{"compound": "MgCa₂B₂O₆", "space_group": "C2/m", "method": "hybrid DFT (HSE06)", "computed min. direct gap [eV]": 6.341}